Calculated properties

Task: estimate the DFT (PBE) result for CoSb3Zr5 (space group P63/mcm).
Answer: atomic volume 20.8 Å^3/atom

Task: estimate the r2SCAN meta-GGA result for AgI2In (space group I4/mcm) ((110)-plane biaxial strain: -1%).
Answer: atomic volume 33.5 Å^3/atom

Task: estimate the vdW-DF result for Ge2O5V2 (space group P-3m1).
Answer: atomic volume 12.9 Å^3/atom

Q: What does DFT (PBEsol) give for CuPt-ordered GaInSb2 ((0001)-plane biaxial strain: -1%)?
A: The atomic volume is 31.1 Å^3/atom.

Q: What does DFT-LDA give for Pb2Sn8Se5Te5 (space group Cm) (-1.6% biaxial strain in the (001) plane)?
A: The atomic volume is 28.1 Å^3/atom.

Q: What does MACE-MPA-0 (machine-learned potential) give for full-Heusler AlCrRu2 (space group Fm-3m) (remark: not the ground state)?
A: The atomic volume is 13.5 Å^3/atom.

Q: What does PET-OMat-S+D3(BJ) (machine-learned potential) give for ScCuTe2 (space group P3m1) (-2% uniaxial strain along [11-20])?
A: The atomic volume is 24.9 Å^3/atom.

Task: estimate the r²SCAN+D3(BJ) result for Nb2SSe2Te (space group P3m1) (P3m1 order with 31% unlike pairs).
Answer: atomic volume 22.6 Å^3/atom

Q: What does rev-vdW-DF2 give for CuFeI4 (space group Cm) ((001)-plane biaxial strain: -4.5%)?
A: The atomic volume is 28.3 Å^3/atom.

Q: What does PET-OMat-S (machine-learned potential) give for GeLa2 (space group P63/mmc)?
A: The atomic volume is 28.4 Å^3/atom.

Task: estimate the r²SCAN+rVV10 result for 1T-HfSe2 (space group P-3m1).
Answer: atomic volume 25.2 Å^3/atom

Task: estimate the DFT (PBE) result for MoO6W (space group P4mm).
Answer: atomic volume 14.4 Å^3/atom